MgWSe4 (P2/c) by PBEsol (remark: without LO-TO splitting) => highest phonon wavenumber at q = 0 (without LO–TO splitting) 268 cm⁻¹
PbOsF₆ (R3̄) by PBEsol (remark: without LO-TO splitting) => highest phonon wavenumber at q = 0 (without LO–TO splitting) 604 cm⁻¹
ZrSnPtS₆ (P3m1) by rVV10 (remark: without LO-TO splitting) => highest phonon wavenumber at q = 0 (without LO–TO splitting) 339 cm⁻¹
Ca₄AsTe₂Cl (I4/mmm) by PBEsol (remark: without LO-TO splitting) => highest phonon wavenumber at q = 0 (without LO–TO splitting) 214 cm⁻¹
Cu₂AlBSe₄ (I4̄), ε_[001] = +1.5%, uniaxial by PBEsol (remark: without LO-TO splitting) => highest phonon wavenumber at q = 0 (without LO–TO splitting) 545 cm⁻¹
WMoPt₂ (Pmm2) by PET-OMAD-S (machine-learned potential) (remark: without LO-TO splitting) => highest phonon wavenumber at q = 0 (without LO–TO splitting) 213 cm⁻¹
LiAlSe₂ (R3̄m) by BEEF-vdW (remark: without LO-TO splitting) => highest phonon wavenumber at q = 0 (without LO–TO splitting) 394 cm⁻¹
Sn₃Si₇ (I4̄m2) by PBEsol (remark: without LO-TO splitting) => highest phonon wavenumber at q = 0 (without LO–TO splitting) 461 cm⁻¹
Cs2ZrCl6 (P-3m1), +1% uniaxial strain along [1-100] by PBEsol (remark: without LO-TO splitting) => highest phonon wavenumber at q = 0 (without LO–TO splitting) 317 cm⁻¹
Pd₂Ag₂Al (I4/mmm) by EAM (force field) (remark: doubtful: it relaxed to a cell whose proportions differ from the given one's by over 8%; without LO-TO splitting) => highest phonon wavenumber at q = 0 (without LO–TO splitting) 284 cm⁻¹
Sr₂GeO₄ (P2₁/m), P = 6 GPa by r2SCAN+D3(BJ)-ATM (remark: without LO-TO splitting) => highest phonon wavenumber at q = 0 (without LO–TO splitting) 785 cm⁻¹
Zr₂NbCo₂ (Immm), biaxial ε∥ = +2.4%, (001) plane by r2SCAN (remark: without LO-TO splitting) => highest phonon wavenumber at q = 0 (without LO–TO splitting) 225 cm⁻¹
Hf2CrIn (P4/mmm) by r2SCAN (remark: without LO-TO splitting) => highest phonon wavenumber at q = 0 (without LO–TO splitting) 217 cm⁻¹
ScNi₄Ga (F4̄3m) by SevenNet-0 (machine-learned potential) (remark: without LO-TO splitting) => highest phonon wavenumber at q = 0 (without LO–TO splitting) 348 cm⁻¹
BaAgGa₃ (I4mm), biaxial ε∥ = +0.8%, (001) plane by MACE-MPA-0 (machine-learned potential) (remark: without LO-TO splitting) => highest phonon wavenumber at q = 0 (without LO–TO splitting) 143 cm⁻¹
CaIrSn (P4/nmm), P = 4.5 GPa by HSE06 (remark: without LO-TO splitting) => highest phonon wavenumber at q = 0 (without LO–TO splitting) 230 cm⁻¹